V_S^× (site 6 of 8) in MoNb2ZrS8 (P3m1) (36 atoms per supercell) was studied in DFT (r2SCAN), where its total spin magnetic moment of the cell equals 6.678 μB and its largest single-site spin moment (m_max) equals 0.500 μB.
Within RS-DDH, Fe_Mo (site 3 of 4) in Mo2SSe3 (Pmm2) (substituted fraction x = 1/8) is found to have a total spin magnetic moment of the cell of 2 μB and a largest single-site spin moment (m_max) of 2.889 μB.
Within DFT (r2SCAN), N_C^× (next to 1 H) in a sheet of CuC3NH4I (40 atoms per supercell) is found to have a total spin magnetic moment of the cell of 1 μB and a largest single-site spin moment (m_max) of 0.229 μB.
Within AM05, a neutral P-on-In antisite (site 1 of 3) in In7AlP8 (Fmm2) (32-atom cell) is found to have a total spin magnetic moment of the cell of 0.000 μB and a largest single-site spin moment (m_max) of 0.000 μB.
Within r2SCAN+rVV10, Sn_Sc in Ti2ScKO6 (C2/c) (substituted fraction x = 1/4) is found to have a total spin magnetic moment of the cell of 1 μB and a largest single-site spin moment (m_max) of 0.139 μB.
Pb_In in FeInB2O6 (R-3) (substituted fraction x = 1/4) was studied in DFT (PBEsol) (remark: not the ground state), where its total spin magnetic moment of the cell equals 19 μB and its largest single-site spin moment (m_max) equals 3.952 μB.
V_Cl^× in PdK2F3Cl (Amm2) (28 atoms per supercell) was studied in DFT (PBEsol), where its total spin magnetic moment of the cell equals 1 μB and its largest single-site spin moment (m_max) equals 0.585 μB.
P substituting for O (5-fold site) in orthorhombic LaScO3 (Pnma) (8.33% P) was studied in MS2, where its total spin magnetic moment of the cell equals 1 μB and its largest single-site spin moment (m_max) equals 0.314 μB.
Within TASK, Gd_Ba in scheelite-type barium tungstate (substituted fraction x = 1/4) is found to have a total spin magnetic moment of the cell of 8 μB and a largest single-site spin moment (m_max) of 6.785 μB.
Mn_Cu in CuAsSe2 (Pnma) (6.25% Mn substitution) was studied in DFT (LDA) (remark: doubtful: the moment doesn't fit the electron count, so bands are partly filled on this k-mesh), where its total spin magnetic moment of the cell equals 4.982 μB and its largest single-site spin moment (m_max) equals 3.951 μB.
A neutral Zn vacancy (site 1 of 2) in MgCdZn2Te4 (Pm) (32-atom cell) was studied in DFT (PBEsol) (remark: doubtful: the moment doesn't fit the electron count, so bands are partly filled on this k-mesh), where its total spin magnetic moment of the cell equals 0.501 μB and its largest single-site spin moment (m_max) equals 0.047 μB.
Ga_Zn in a sheet of ZnSnSSe (substituted fraction x = 1/9) was studied in DFT (r2SCAN), where its total spin magnetic moment of the cell equals 1 μB and its largest single-site spin moment (m_max) equals 0.064 μB.
Hf_Li (site 2 of 2) in Föppl-structure lithium peroxide (substituted fraction x = 1/16) was studied in DFT (PBEsol), where its total spin magnetic moment of the cell equals 3.001 μB and its largest single-site spin moment (m_max) equals 0.344 μB.
Within DFT (r2SCAN), Sn_Al (site 1 of 4) in Al4Cu5Ni (P3m1) (25% Sn substitution) (remark: doubtful) is found to have a total spin magnetic moment of the cell of 0.534 μB and a largest single-site spin moment (m_max) of 0.610 μB.
Within DFT (PBEsol), a neutral Sn vacancy (8-fold site) in CsRb3Cd2Sn2 (Pm) (32-atom cell) (remark: doubtful) is found to have a total spin magnetic moment of the cell of 0.260 μB and a largest single-site spin moment (m_max) of 0.012 μB.
Within mBEEF, V_Al^× (site 1 of 2) in Al2InYN4 (I-4) (40 atoms per supercell) is found to have a total spin magnetic moment of the cell of 3 μB and a largest single-site spin moment (m_max) of 0.468 μB.
Ti_i^× in Sn3TiS8 (R-3m) (24 atoms per supercell) was studied in optB88-vdW (remark: doubtful), where its total spin magnetic moment of the cell equals 0.001 μB and its largest single-site spin moment (m_max) equals 0.001 μB.
Within hybrid DFT (HSE06), Ti_Ba^× (site 1 of 2) in MnTi2Ba3O9 (P-3m1) (45 atoms per supercell) is found to have a total spin magnetic moment of the cell of 11 μB and a largest single-site spin moment (m_max) of 2.810 μB.
Pb substituting for In in InGaAl2O6 (R3m) (1 in 4) was studied in DFT (r2SCAN) (remark: doubtful: the moment doesn't fit the electron count, so bands are partly filled on this k-mesh), where its total spin magnetic moment of the cell equals 0.875 μB and its largest single-site spin moment (m_max) equals 0.174 μB.
Fe_Zn in IGZO (R3m) (substituted fraction x = 1/4) was studied in DFT (PBEsol) (remark: doubtful: the moment doesn't fit the electron count, so bands are partly filled on this k-mesh), where its total spin magnetic moment of the cell equals 4.469 μB and its largest single-site spin moment (m_max) equals 3.549 μB.
La_Ca in Ca2TeF2 (I4/mmm) (substituted fraction x = 1/10) was studied in rMS-RPBEl, where its total spin magnetic moment of the cell equals 1 μB and its largest single-site spin moment (m_max) equals 0.310 μB.
Within PBEsol+D3, H_i^× in Cd2MgSeTe2 (P3m1) (36 atoms per supercell) (remark: doubtful: the moment doesn't fit the electron count, so bands are partly filled on this k-mesh) is found to have a total spin magnetic moment of the cell of 0.778 μB and a largest single-site spin moment (m_max) of 0.101 μB.
N_O (2-fold site) in hexagonal lithium potassium sulfate (substituted fraction x = 1/24) was studied in vdW-DF-cx, where its total spin magnetic moment of the cell equals 1 μB and its largest single-site spin moment (m_max) equals 0.693 μB.
Within DFT (PBEsol), V_Al^× (next to 4 Sb) in Al5AsSb4 (I-4) (40 atoms per supercell) (remark: doubtful: the moment doesn't fit the electron count, so bands are partly filled on this k-mesh) is found to have a total spin magnetic moment of the cell of 0.712 μB and a largest single-site spin moment (m_max) of 0.054 μB.
Within TM, V_N^× (site 6 of 7) in Al8N7P (Cm) (32 atoms per supercell) (remark: doubtful: the moment doesn't fit the electron count, so bands are partly filled on this k-mesh) is found to have a total spin magnetic moment of the cell of 0.753 μB and a largest single-site spin moment (m_max) of 0.065 μB.
Within DFT (PBEsol), Cl substituting for O (1-fold site) in a sheet of CuSO4 (1 in 16) (remark: not the ground state) is found to have a total spin magnetic moment of the cell of 3 μB and a largest single-site spin moment (m_max) of 0.549 μB.
Within DFT (PBEsol), a neutral As vacancy (site 4 of 8) in GaAl3As4 (P3m1) (64-atom cell) (remark: doubtful: the moment doesn't fit the electron count, so bands are partly filled on this k-mesh) is found to have a total spin magnetic moment of the cell of 0.778 μB and a largest single-site spin moment (m_max) of 0.065 μB.
Within DD-PBE0, Re substituting for Cd in chalcopyrite CdSnP2 (I-42d) (1 in 10) (remark: doubtful) is found to have a total spin magnetic moment of the cell of 0.999 μB.
V_Ru^× in AlRuCrHf (F-43m) (32 atoms per supercell) was studied in DFT (LDA) (remark: doubtful: the moment doesn't fit the electron count, so bands are partly filled on this k-mesh), where its total spin magnetic moment of the cell equals 25.62 μB and its largest single-site spin moment (m_max) equals 2.820 μB.
Cu2As2ClF9 (P1) (far configuration) was studied in r2SCAN+D3(BJ) (remark: not the ground state), where its total spin magnetic moment of the cell equals 4 μB, its largest single-site spin moment (m_max) equals 0.787 μB and its pair interaction energy E_int (negative values indicate attraction) equals -0.105 eV.
Within DFT (PBEsol), Fe_Cu (site 2 of 2) in enargite-type copper selenophosphate (substituted fraction x = 1/12) is found to have a total spin magnetic moment of the cell of 3 μB and a largest single-site spin moment (m_max) of 2.603 μB.
Ga substituting for Fe in LiFeMoO4Cl (P21/m) (1 in 4) was studied in DFT (r2SCAN), where its total spin magnetic moment of the cell equals 11 μB and its largest single-site spin moment (m_max) equals 3.384 μB.